Computed values

La3As2Se in C2/m, #12 / optB88-vdW / density of states within about 0.4 eV of the Fermi level 0.382 states/eV per atom
intermetallic Cu2InAuSn2 in P-4m2, #115 / HISS+SOC / density of states within about 0.4 eV of the Fermi level 0.259 states/eV per atom / energy of mixing from CuInSn and CuAuSn in the P42/mmc structure -10.50 meV/atom
intermetallic ZrV3Ru4 in Im-3m, #229 / GGA-PBEsol / density of states within about 0.4 eV of the Fermi level 1.403 states/eV per atom / spin polarisation near the Fermi level 23.42 % / shear modulus (Hill average) 87.65 GPa / Young's modulus (Hill average) 234.3 GPa / highest zone-centre vibration of the computed cell 288.1 cm⁻¹ / largest spin moment on one atom 0.495 μB
ordered Ca3Mg0.5Cd1.5In in I4mm, #107 / r²SCAN / density of states within about 0.4 eV of the Fermi level 0.561 states/eV per atom / highest zone-centre vibration of the computed cell 209.1 cm⁻¹
PtSnS2SeTe in Cm, #8 / optB88-vdW / density of states within about 0.4 eV of the Fermi level 0.123 states/eV per atom / energy of mixing from Pt2S2SeTe and Sn2S2SeTe in the Cm structure -42.57 meV/atom
intermetallic HfTiMoPt in I4/mmm, #139 / r²SCAN / density of states within about 0.4 eV of the Fermi level 0.636 states/eV per atom / highest zone-centre vibration of the computed cell 274.0 cm⁻¹ / energy of mixing from Hf2MoPt and Ti2MoPt in the P4/mmm structure 27.83 meV/atom
cesium zinc fluoride Cs2ZnF5 in P4/mmm, #123 / optB88-vdW / density of states within about 0.4 eV of the Fermi level 1.161 states/eV per atom
V2Co3Al in P4/mmm / HISS / density of states within about 0.4 eV of the Fermi level 0.292 states/eV per atom / spin polarisation near the Fermi level 2.23 % / largest spin moment on one atom 1.873 μB
Ta5MoN6 in P-62m / BEEF-vdW / density of states within about 0.4 eV of the Fermi level 0.275 states/eV per atom
ordered Ta1.5Nb0.5W3Ni in Immm, #71, fixed Ta3W6NbMo2 cell / r²SCAN / density of states within about 0.4 eV of the Fermi level 0.834 states/eV per atom
Ta3Sn2PbSe6 in P-62m / r²SCAN+SOC / density of states within about 0.4 eV of the Fermi level 0.407 states/eV per atom / energy of mixing from TaSnSe2 and TaPbSe2 in the P-6m2 structure 4.481 meV/atom
lanthanum ruthenium germanide LaRuGe in P4/nmm, #129 / GGA-PBEsol / density of states within about 0.4 eV of the Fermi level 0.712 states/eV per atom
ordered Sr2.5Ca0.5Ag2Zn in C2/m, #12, under 2 GPa / r²SCAN / density of states within about 0.4 eV of the Fermi level 0.705 states/eV per atom
intermetallic CaLa3Pd2Zn4 in C2, #5 / r²SCAN / density of states within about 0.4 eV of the Fermi level 0.608 states/eV per atom / shear modulus (Hill average) 24.44 GPa / Young's modulus (Hill average) 64.83 GPa / highest zone-centre vibration of the computed cell 236.4 cm⁻¹ / energy of mixing from Ca2PdZn2 and La2PdZn2 in the Immm structure 6.934 meV/atom / Poisson's ratio (Hill average) 0.326
Sn4S2Se5Te in P3m1 / DFT-LDA / density of states within about 0.4 eV of the Fermi level 0.202 states/eV per atom
intermetallic Cu3Sn2Pb in R32, #155 / DFT-LDA / density of states within about 0.4 eV of the Fermi level 0.341 states/eV per atom